monoclinic HfO2 (space group P21/c), Y on Hf's site next to interstitial Cu, charge +1, spin 1/2, about C1 symmetry, nucleus: Hf with 7 O at 2.05 to 2.23 Å and 1 Cu at 2.55 Å, 2.55 Å from the atom with the most spin by HSE06 (remark: hardly checked against measurements for such a metal; the isotropic part lacks core polarization) => A$_{iso}$(¹⁷⁷Hf) -5.68 MHz, axial part (A∥ − A$_{iso}$)/2 of the ¹⁷⁷Hf hyperfine tensor -0.30 MHz